Computed values

| compound | symmetry | system | method | remark | result |
|---|---|---|---|---|---|
| trigonal SrVZnF$_6$ | P312, trigonal | (11$\bar{2}$0) facet, 5.4 Å thick | r2SCAN+rVV10 | - | ionization potential 3.83 eV |
| Ta3W2Mo | P2/m | - | r2SCAN+SOC | doubtful: it includes the strain energy of another functional's geometry | E$_{form}$ -0.06 eV atom⁻¹ |
| cubic Rh$_2$CuAl | Fm$\bar{3}$m, cubic | (110) facet, 10.4 Å thick | r2SCAN meta-GGA | - | γ$_{surf}$ 2.09 J/m^2 |
| monoclinic Sc$_4$N$_2$Se$_3$ | C2/m, monoclinic | (010) facet, 5.5 Å thick | HSE06 hybrid DFT | - | calculated band gap 1.49 eV |
| monoclinic In$_4$N$_3$P | Pm, monoclinic | As substituting for N (AsN) (site 2 of 3), 1 in every 12 substituted | r2SCAN meta-GGA | - | lattice constant a 6.116 angstrom; cell length b 3.733 angstrom; c-axis length 6.485 angstrom; avg. dopant–NN distance (4 neighbors) 2.538 angstrom; atomic volume change ΔΩ/Ω$_0$ 3.999 % |
| tetragonal BaAl$_2$Sn$_2$ | P4/nmm, tetragonal | - | PET-OMAD-S (machine-learned potential) | - | elastic tensor component C$_{44}$ 17.92 GPa; Poisson's ratio (Voigt–Reuss–Hill average) 0.362; longitudinal acoustic velocity (polycrystalline average) 3.482 km/s; isotropic aggregate V$_S$ 1.619 km/s; θ$_D$ from the mean sound velocity 181.7 K |
| triclinic SrCl$_4$ | P$\bar{1}$, triclinic | - | r2SCAN meta-GGA | doubtful | CBM effective mass 1.93 m_0 |
| monoclinic Ba$_3$Sr$_3$Sn$_2$Te$_8$ | Pm, monoclinic | - | HSE06 hybrid DFT | - | volume per atom 39.3 A^3/atom |
| monoclinic Sc$_3$PdGe$_3$ | C2/m, monoclinic | (100) facet, 9.5 Å thick | HSE06 hybrid DFT | - | work function φ 3.75 eV |
| NaMg2AlS4 | I-42m | (100) surface, 15.0 Å film | r2SCAN meta-GGA | - | γ$_{surf}$ 0.82 J/m^2 |
| tetragonal SrMg$_3$La$_2$ | P4/mmm, tetragonal | (110) facet, 8.4 Å thick | MACE-MPA-0 (machine-learned potential) | - | γ$_{surf}$ 0.58 J/m^2 |
| orthorhombic ScMoB$_2$ | Amm2, orthorhombic | neutral vacancy on the Mo sublattice (VMo), 28-atom host supercell | vdW-DF3-opt1 | - | density of electronic states g(E) within roughly 0.4 eV on either side of the Fermi level 0.518 states/eV per atom |
| tetragonal Ga$_4$Si$_2$SeS | I$\bar{4}$, tetragonal | - | vdW-DF2 | - | incompressibility 45 GPa |
| Ca4Ag3Ge | R-3m | Bi substituting for Ge, 1 in 4 | MS1 | - | density of electronic states g(E) within roughly 0.4 eV on either side of the Fermi level 0.440 states/eV per atom |
| CuPt-ordered GaP$_{0.5}$As$_{0.5}$ | - | - | SevenNet-0 (machine-learned potential) | - | E$_{form}$ -0.39 eV atom⁻¹ |
| trigonal La$_9$Co$_2$Sn$_3$ | P$\bar{3}$m1, trigonal | neutral vacancy on the Co sublattice (VCo), 28-atom host supercell | DFT-LDA | - | density of electronic states g(E) within roughly 0.4 eV on either side of the Fermi level 0.926 states/eV per atom |